Calculated properties

Calculations on the (10-10) surface of Nb2C (P-3m1) (13.6 Å film) with PBE yield a surface formation energy of 3.1 J m-2.

Calculations on rutile vanadium dioxide(100) surface (P4_2/mnm) (11.5-Å-thick slab) with rev-vdW-DF2 (remark: doubtful: it includes the strain energy of another functional's geometry) yield a surface formation energy of 0.8 J m-2.

With r2SCAN, we obtain for trigonal MgZn3O4(11-20) surface (P3m1) (4.9-Å-thick slab) (remark: doubtful: it includes the strain energy of another functional's geometry) a surface formation energy of 1.3 J m-2.

With MACE-MPA-0 (machine-learned potential), we obtain for orthorhombic KCNS(010) surface (13.1-Å-thick slab) a surface formation energy of 0.2 J m-2.

Calculations on monoclinic Co3Ni2Si10(100) surface (C2/m) (11.0-Å-thick slab) with PBE yield a surface formation energy of 1.7 J m-2.

With PBE, we obtain for trigonal MgCd2S2Se(11-20) surface (P3m1) (4.2-Å-thick slab) a surface formation energy of 0.3 J m-2.

With LDA, we obtain for zinc-blende tantalum carbide(110) surface (5.0-Å-thick slab) a surface formation energy of 2.5 J m-2. Experiment gives TaC (phase not stated) a mean surface energy of 1.29 J/m² (1373 K).

Calculations on monoclinic FeCo5(001) surface (P2/m) (12.0-Å-thick slab) with PET-OMat-S (machine-learned potential) yield a surface formation energy of 2.1 J m-2.

Calculations on monoclinic Ga2NAs(110) surface (C2/m) (3.4-Å-thick slab) with PET-MAD-S 1.6 (machine-learned potential) yield a surface formation energy of 0.6 J m-2.

Calculations on the (11-20) surface of MgCdS2 (P3m1) (8.2 Å film) with revPBE+D3 (remark: doubtful: it includes the strain energy of another functional's geometry) yield a surface formation energy of 0.7 J m-2.

Calculations on the (010) surface of CaMgF4 (Cmmm) (3.6 Å film) with PBEsol (remark: doubtful: it includes the strain energy of another functional's geometry) yield a surface formation energy of 0.7 J m-2.

Calculations on monoclinic GeSiP2(010) surface (Cm) (6.9-Å-thick slab) with PBEsol yield a surface formation energy of 0.7 J m-2.

Calculations on the (100) surface of IrPdSi2 (Pmn21) (7.0 Å film) with r2SCAN (remark: doubtful: it includes the strain energy of another functional's geometry) yield a surface formation energy of 2.0 J m-2.

Calculations on chalcopyrite copper gallium diselenide(110) surface (7.9-Å-thick slab) with PBEsol yield a surface formation energy of 0.4 J m-2.

Calculations on rhombohedral Hf2CN(10-10) surface (R-3m) (3.7-Å-thick slab) with PBEsol (remark: doubtful: it includes the strain energy of another functional's geometry) yield a surface formation energy of 3.4 J m-2.

Calculations on cubic Al2Ti(111) surface (Fm-3m) (7.1-Å-thick slab) with PBEsol (remark: doubtful: the cells may differ in a second way, such as a distortion that only some of them made, so their differences needn't come from the stated change) yield a surface formation energy of 0.9 J m-2.

With EAM (force field), we obtain for rhombohedral CuFe(11-20) surface (R-3m) (6.2-Å-thick slab) a surface formation energy of 1.7 J m-2.

With WC, we obtain for rhombohedral CoAg(11-20) surface (R-3m) (6.8-Å-thick slab) (remark: doubtful: it includes the strain energy of another functional's geometry) a surface formation energy of 1.6 J m-2.

Calculations on delta-tungsten mononitride(11-20) surface (P-6m2) (10.0-Å-thick slab) with PET-MAD-S 1.6 (machine-learned potential) yield a surface formation energy of 1.9 J m-2.

Calculations on the (001) surface of rock-salt AgBr (Fm-3m) (11.7 Å film) with PBE+D3(BJ) yield a surface formation energy of 0.3 J m-2.

With PET-OMat-S+D3(BJ) (machine-learned potential), we obtain for orthorhombic In2AlP2As(100) surface (Imm2) (8.3-Å-thick slab) a surface formation energy of 0.9 J m-2.

With PET-MAD-S 1.6+D3(BJ) (machine-learned potential), we obtain for the (001) surface of SrSi2 (P4332) (4.9 Å film) a surface formation energy of 1.0 J m-2.

Calculations on tetragonal BiCuSeO(100) surface (P4/nmm) (5.8-Å-thick slab) with PET-OMat-S (machine-learned potential) yield a surface formation energy of 0.5 J m-2.

Calculations on hexagonal molybdenum mononitride(11-20) surface (P6_3/mmc) (4.3-Å-thick slab) with LDA (remark: doubtful: it includes the strain energy of another functional's geometry) yield a surface formation energy of 2.9 J m-2.

With PBEsol, we obtain for the (11-20) surface of CoNiSi4 (R-3m) (5.7 Å film) a surface formation energy of 1.8 J m-2.

Calculations on cubic platinum(111) surface (Fm-3m) (11.5-Å-thick slab) with PBE yield a surface formation energy of 1.6 J m-2. In experiments on Pt (Fm-3m), the mean surface energy is 2.28 J/m² (at the melting point).

Calculations on rhombohedral nickel carbide(10-10) surface (3.9-Å-thick slab) with LDA (remark: doubtful: it includes the strain energy of another functional's geometry) yield a surface formation energy of 3.1 J m-2.

With vdW-DF-cx, we obtain for the (010) surface of PtPdSi2 (Pmc21) (18.2 Å film) (remark: doubtful: it includes the strain energy of another functional's geometry) a surface formation energy of 2.4 J m-2.

With PBE, we obtain for hexagonal LiRh(11-20) surface (P-6m2) (6.6-Å-thick slab) (remark: doubtful: it includes the strain energy of another functional's geometry) a surface formation energy of 1.5 J m-2.

Calculations on PbSb2O6-type calcium metaantimonate(11-20) surface (5.3-Å-thick slab) with r2SCAN (remark: doubtful: it includes the strain energy of another functional's geometry) yield a surface formation energy of 1.5 J m-2.

Calculations on the (100) surface of WMoN2 (Pmm2) (10.0 Å film) with PET-OMAD-S (machine-learned potential) yield a surface formation energy of 2.0 J m-2.

Calculations on Ti2InC MAX phase(11-20) surface (6.2-Å-thick slab) with r2SCAN (remark: doubtful: it includes the strain energy of another functional's geometry) yield a surface formation energy of 2.3 J m-2.